DFT results

r2SCAN + T-matrix and Boltzmann transport predicts that As on the Zn site (AsZn) in ZnInGaO4 (IGZO) (R3m) (modeled as ordered, q = +3 defects at 1E20/cm³, 300 K, single-mode relaxation-time approximation, no phonon scattering by electrons or holes) (remark: this method missed its lab check on dopants that give free carriers; the defect's scattering is probably a little low; the real, disordered material conducts heat much less well) has a phonon mean free path (below which 50% of the heat is carried) of 280 nm.